| formula | case | functional | remark | lower limit of log10 r_uptake(Ru(0001)) − log10 r_uptake(SiOCH) at 150 °C | upper estimate of log10 of the uptake rate on Ru(0001) relative to SiOCH at 150 °C |
|---|---|---|---|---|---|
| bare Ru(0001) against SiOCH (modelled by methylated amorphous SiO2 with 2.8 Si-CH3 and 1.4 OH per nm²) | initial uptake of (2,4-dimethylpentadienyl)(ethylcyclopentadienyl)ruthenium with no inhibitor, P_prec = 10 Pa | transition-state theory on optB88-vdW//r2SCAN+rVV10 (no better than guessing on published processes) | r2SCAN+rVV10 missed its lab check on sticking probabilities; first steps on ideal surfaces, not a film's selectivity; one patch of a glass that a learned potential made; the limits are for a further step that takes 1 s or no time; the slab may have a lower form; this approach missed its lab check on selectivity; uptake on Ru(0001) may be too high; uptake on SiOCH may be too low | 7.4 | 8.9 |